Calculated properties

## CoZrSi in Pnma, orthorhombic, (100) face, 9.6 Å slab
r2SCAN meta-GGA results
surface energy: 2.4 J/m²

## ordered MgS₀.₅Se₀.₅ in I4̄2d, tetragonal, (110) face, 6.1 Å slab
HSE06 hybrid DFT results
surface energy: 0.6 J/m²

## ordered BaS₀.₂₅Se₀.₇₅ in R3̄m, rhombohedral, (112̄0) face, 6.9 Å slab
HSE06 hybrid DFT results
surface energy: 0.7 J/m²

## Pt₂Ta in Cmcm, orthorhombic, (001) face, 9.5 Å slab
HSE06 hybrid DFT results
remark: doubtful: it includes the strain energy of another functional's geometry
surface energy: 2.1 J/m²

## ZnCd₅S₂Se₄ in P31m, trigonal, (101̄0) face, 12.6 Å slab
r2SCAN meta-GGA results
surface energy: 0.4 J/m²

## Ni₂H in P3̄m1, trigonal, (101̄0) face, 10.9 Å slab
HSE06 hybrid DFT results
remark: doubtful: it includes the strain energy of another functional's geometry
surface energy: 0.6 J/m²

## Co₂IrCr in Cmcm, orthorhombic, (001) face, 8.0 Å slab
PET-OMat-S (machine-learned potential) results
surface energy: 2.5 J/m²

## AuCsTeSe₂ in C2/c, monoclinic, (001) face, 10.9 Å slab
DFT (PBEsol) results
surface energy: 0.1 J/m²

## HfNH in F4̄3m, cubic, (110) face, 10.4 Å slab
sX-LDA results
remark: doubtful: it includes the strain energy of another functional's geometry
surface energy: 1.7 J/m²

## BiSc₂SbO₈ in Cmmm, orthorhombic, (010) face, 10.4 Å slab
HSE06 hybrid DFT results
remark: doubtful: it includes the strain energy of another functional's geometry
surface energy: 0.7 J/m²

## TiRuO4 in P21/c, (001) surface, 7.3 Å film
DFT (PBEsol) results
surface energy: 1.4 J/m²

## SnCa₄P in P4/mmm, tetragonal, (101) face, 4.1 Å slab
HSE06 hybrid DFT results
remark: doubtful: it includes the strain energy of another functional's geometry
surface energy: 0.5 J/m²

## CoSc₂Mg₂ in I4/mmm, tetragonal, (110) face, 8.8 Å slab
HSE06 hybrid DFT results
remark: doubtful: it includes the strain energy of another functional's geometry
surface energy: 1.3 J/m²

## rutile SnO₂ in P4₂/mnm, tetragonal, (101) face, 8.0 Å slab
HSE12 results
remark: doubtful: it includes the strain energy of another functional's geometry
surface energy: 1.7 J/m²

## Zn₃Be₂SSe₄ in Cm, monoclinic, (010) face, 3.8 Å slab
HSE06 hybrid DFT results
surface energy: 0.3 J/m²

## Ag₂BaSiSe₂Te₂ in Fmm2, orthorhombic, (110) face, 14.5 Å slab
HISS results
remark: doubtful: it includes the strain energy of another functional's geometry
surface energy: 0.2 J/m²

## AgAuZrHf in P4mm, tetragonal, (110) face, 12.2 Å slab
r2SCAN meta-GGA results
surface energy: 1.6 J/m²

## Ba2Cu2O3 in C2/m, (100) surface, 6.5 Å film
DFT (PBEsol) results
surface energy: 0.5 J/m²

## In3AlAs4 in P3m1, (11-20) surface, 8.4 Å film
r²SCAN+rVV10 results
surface energy: 0.6 J/m²

## Ga₂Gd in P6/mmm, hexagonal, (112̄0) face, 8.4 Å slab
MACE-MPA-0 (machine-learned potential) results
surface energy: 1.1 J/m²

## CaLaZn in I4mm, (100) surface, 3.6 Å film
r²SCAN+SOC results
remark: doubtful: it includes the strain energy of another functional's geometry
surface energy: 0.9 J/m²

## AuGa in P63/mmc, (11-20) surface, 9.6 Å film
r²SCAN+SOC results
remark: doubtful: it includes the strain energy of another functional's geometry
surface energy: 0.9 J/m²

## V₂Sc in I4/mmm, tetragonal, (110) face, 9.0 Å slab
r2SCAN meta-GGA results
surface energy: 2.1 J/m²

## Y₈Ca in I4/mmm, tetragonal, (110) face, 15.0 Å slab
HSE06 hybrid DFT results
remark: doubtful: it includes the strain energy of another functional's geometry
surface energy: 1.0 J/m²